DFT results

Within r2SCAN on HSE06 geometries, a complex of W at the Hf position and Y at the Hf position in ordered Hf0.5Zr0.5O2 [Pc, No. 7] (polar orthorhombic phase, Hf and Zr in alternate (001) planes, charge 0, spin 1/2, about C1 symmetry, nucleus: Hf with 7 O at 2.08 to 2.22 Å, 3.75 Å from the atom with the most spin) (remark: hardly checked against measurements for such a metal; the isotropic part lacks core polarization) is found to have an isotropic ¹⁷⁷Hf hyperfine coupling a of 1.59 MHz and an axial ¹⁷⁷Hf hyperfine coupling b (A∥ = a + 2b) of 0.25 MHz. Within r2SCAN on HSE06 geometries, a complex of Ba at the Hf position and F at an interstitial site in m-HfO2 (charge 0, spin 1/2, about C1 symmetry, nucleus: Hf with 7 O at 2.05 to 2.26 Å, 2.23 Å from the atom with the most spin) (remark: a lower, rearranged state exists; the isotropic part lacks core polarization) is found to have an isotropic ¹⁷⁷Hf hyperfine coupling a of -12.5 MHz and an axial ¹⁷⁷Hf hyperfine coupling b (A∥ = a + 2b) of -0.44 MHz. Ti at the Hf position in hafnon (HfSiO4) (charge +1, spin 1/2, about C1 symmetry, nucleus: Hf with 8 O at 2.06 to 2.32 Å, 2.13 Å from the atom with the most spin) was studied in HSE06 (remark: the isotropic part lacks core polarization), where its isotropic ¹⁷⁷Hf hyperfine coupling a equals -18.2 MHz and its axial ¹⁷⁷Hf hyperfine coupling b (A∥ = a + 2b) equals -0.63 MHz. A complex of Hf at the La position and a La-site vacancy in hexagonal La2O3 (charge -3, spin 1/2, about C1 symmetry, nucleus: Hf with 5 O at 1.99 to 2.13 Å, part of the defect, 4.05 Å from the atom with the most spin) was studied in PBEsol on HSE06 geometries (remark: not fully relaxed; probably depends on the cell's size; the isotropic part lacks core polarization), where its isotropic ¹⁷⁷Hf hyperfine coupling a equals 24.8 MHz and its axial ¹⁷⁷Hf hyperfine coupling b (A∥ = a + 2b) equals 0.16 MHz.